Within HSE06 on r2SCAN geometries, an In atom (bonded to 5 O; 3.82 Å from the defect) at an O vacancy (charge +2; the missing O was bonded to 2 In and 1 Ga; nearest metals In at 2.4 Å, In at 2.5 Å, Ga at 2.9 Å, Ga at 3.0 Å and Zn at 3.1 Å) in low-density amorphous InGaZnO4 (5.53 g/cm³) (remark: such values missed their lab check, which had only other elements; a learned potential made the glass; the sign means little, as η is near 1) is found to have a ¹¹⁵In NMR quadrupolar coupling parameter C_Q of -199 MHz.